According to r2SCAN+rVV10, a Cs$_2$F$_4$Te(100) slab (space group P4/mmm, no. 123) has an ionization potential (IP) of 2.39 eV.
According to r2SCAN+D4, a GaGeTe(0001) slab (space group R$\bar{3}$m, no. 166) has an ionization potential (IP) of 5.17 eV.
At the r2SCAN+rVV10 level, a PdSeSi(010) slab (space group Pca2$_1$, no. 29) shows an ionization potential (IP) of 5.73 eV.
According to r2SCAN meta-GGA, the (101) surface of LuCuSe2 (space group Pnma) has an ionization potential (IP) of 5.04 eV.